Compound, System, Method, Remark, "EIS − E(site⁰) − E(H2O, gas) [eV]", "Final-state energy, EFS, with the bare neutral site and H2O in the gas phase as the energy zero [eV]"
near-interface V_O for SiO2 on the polar c-plane faces of 4H-SiC, "1.2 Å into the amorphous SiO2 from interface 2, the C face, (000-1), of 4H-SiC against SiO2, total charge 0, reaction: Si-Si + H2O → Si-OH + H-Si", RPBE, one path at one site in one model; not checked against measurements, -0.11, -1.54